crystal	symmetry	case	method	lowest ω_opt(Γ) (< 0 if imaginary) [cm^-1]
beta-Sn	-	-1.6% [110] uniaxial strain	PET-OMAD-S (machine-learned potential)	40.76
WC-type NbN	P-6m2	-2.4% biaxial strain in the (0001) plane	RPBE	522.2